First-principles data

SnIn5 (R32) by GGA-PBEsol -> cell volume per atom 26 Å^3/atom
PdKCsBr4 (Pmmm), +4.5% [100]/[010] shear strain by PET-OMat-S (machine-learned potential) -> strain energy Es 0.898 meV/atom, shear stress σs 0.155 GPa
Al6GaYO12 (P1) by r²SCAN -> hole eff. mass (directional harmonic avg.) 4.260 m₀
rutile manganese(II) fluoride (P4_2/mnm) by r2SCANh -> calculated Eg (direct) 4.356 eV, highest spin moment of any atom 4.633 Bohr magnetons [experimental value: band gap 9.0 eV (rutile), ordered moment 5 μB (rutile, for Mn)]
Mn2CaP2 (P-3m1), moments aligned ferromagnetically by GGA-PBEsol -> E_form -0.7 eV/atom
ordered Ga0.375Al0.625As (P3m1), +2.4% (11-20) biaxial strain, out-of-plane dimension fixed by LDA -> hole eff. mass (directional harmonic avg.) 0.147 m₀, strain energy Es 13.87 meV/atom, direction-averaged in-plane stress σip (positive for tension) 3.949 GPa
GaAlIn4As2Sb4 (Cm), -0.5% biaxial strain parallel to (010) by GGA-PBEsol -> cell volume per atom 30 Å^3/atom
ordered ZnS0.5Se0.5 (P3m1) by GGA-PBE -> electron effective mass 0.14 m₀
Ga2SeTe2, two-dimensional (2D) nanosheet, fixed Sb2SeTe2 cell by PET-OMAD-S (machine-learned potential) (remark: without LO-TO splitting) -> highest phonon wavenumber at q = 0 (without LO–TO splitting) 183 1/cm
indium monotelluride (InTe), two-dimensional (2D) nanosheet by GGA-PBE -> E_vac − E_VBM 5.4 eV
CrPtO2 (R-3m) by GGA-PBEsol (remark: not the ground state; doubtful) -> electronic density of states near the Fermi level (within about 0.2 eV) 0.170 states/eV per atom, spin polarisation near the Fermi level 5.17 %
CrCuAgF6 (P4_2nm) by PBE+U -> highest spin moment of any atom 2.940 Bohr magnetons
Ni2BaPAs (P4mm), moments aligned ferromagnetically by TPSS -> net magnetization 0.1 μ_B/atom
Ga2ScB3N6 (P3m1) by PET-OMat-S (machine-learned potential) -> E_form -0.5 eV/atom
Fe3Mn2 (C2/m) by GGA-PBEsol -> net magnetization 1.6 μ_B/atom
TiHfPb2O6 (P4mm) by GGA-PBE (remark: doubtful) -> electron effective mass 0.87 m₀